- AlOBr (aluminum oxybromide) [Pmmn]: evGW@r2SCAN calculated E_g 7.72 eV
- CaGeO7SiTi [P1], on the lattice of CaZrSiGeO7: DD-PBE0 calculated E_g 5.14 eV
- β-PbO2 [P42/mnm]: HSE12s (remark: doubtful: the gap is so narrow that the bands may be crossed or inverted) calculated E_g 0.14 eV; vs experiment: optical gap 1.7 eV (β)
- FeHf2Pb [Cmcm]: DFT (PBEsol) calculated E_g 0.00 eV
- Cr4N3Si [P6_3/mmc], on the lattice of Cr4AlN3: HSE06 hybrid DFT calculated E_g 0.00 eV
- Sc6WO12 [R-3], +2% uniaxial strain along [1-100]: r2SCAN meta-GGA calculated E_g 3.56 eV
- Ta4Rh [I4/m], +1.5% biaxial strain in the (001) plane: r2SCAN meta-GGA calculated E_g 0.00 eV
- Br2PdS6 [P-1], -0.5% uniaxial strain along [001]: DFT-LDA calculated E_g 0.82 eV
- BiCu2NdO2Se2 [P4mm]: r2SCAN+SOC (remark: doubtful) calculated E_g 0.00 eV
- Co2Fe3Ni [C2/m], at 9 GPa: PBEsol+DMFT calculated E_g 0.00 eV
- CaIrO3-type manganese metagermanate: HSE06 hybrid DFT (remark: not the ground state) calculated E_g 2.71 eV
- In3Al4P4As3 [R3m]: DFT-LDA calculated E_g 0.58 eV
- CoNiPt [P3m1], +3% biaxial strain in the (11-20) plane: DFT (PBEsol) calculated E_g 0.00 eV
- C6H8Cl2N2Ni [P2/c], at 4.5 GPa: rVV10 calculated E_g 0.54 eV
- Sn4GeTe5 [I4/mmm]: LAK calculated E_g 0.00 eV
- GaSbSe2Te [R3m]: r2SCAN meta-GGA calculated E_g 0.00 eV
- CH4N2O [P21212], at 2 GPa: HSE06+D3(BJ) calculated E_g 7.24 eV
- BiSb3Y4 [Fmmm]: rMS-RPBEl calculated E_g 0.00 eV
- thoreaulite (O6SnTa2), at 10 GPa: TASK calculated E_g 2.66 eV
- InAlPAs [Pmn21], on the lattice of InGaPAs: HSE06@PBE calculated E_g 1.97 eV
- HfMg4Sc6Zr [I4/mmm], +2% biaxial strain in the (001) plane: HSE06 hybrid DFT calculated E_g 0.00 eV
- Cs3I2ORb [Immm], +2% biaxial strain in the (001) plane: PBE0 calculated E_g 2.74 eV
- hexagonal La2O2S [P-3m1], -1% uniaxial strain along [1-100]: HSE06 hybrid DFT calculated E_g 4.05 eV
- Ta2O5 (tantalum pentoxide) [C2/m], +1.2% uniaxial strain along [100]: DD-r2SCANH calculated E_g 5.79 eV; vs experiment: unstrained Ta2O5 (phase not stated): band gap 4.0 eV